monoclinic HfO2(010) slab contacted on both sides by TiN(001), with a surplus of 3.7 O atoms nm⁻², Ti atom (bonded to 5 N at 2.00 to 2.19 Å and 1 F at 2.21 Å; bonded to the added F; in the electrode's outer plane) at F on O's site (2.0 Å into the monoclinic HfO2(010) from the electrode's outer plane) in a stack by LAK ΔSCF on r2SCAN geometries (remark: atoms' shifts narrowly missed their lab check; one small model of the interface) => XPS binding-energy shift of Ti 2p from the same atom's defect-free value -0.44 eV
anatase (titanium(IV) oxide), Y incorporated on the Ti sublattice (Y_Ti), charge -1, atom: Ti with 6 O at 1.91 to 2.00 Å, 3.1 Å from the defect by r2SCAN ΔSCF (remark: such values missed their lab check, which had only other elements) => change in titanium 2p binding energy from its perfect-crystal value -0.18 eV, initial-state component of the titanium 2p XPS chemical shift, referenced to the defect-free host -0.24 eV, final-state relaxation contribution to the Ti 2p BE shift from the perfect-lattice value 0.06 eV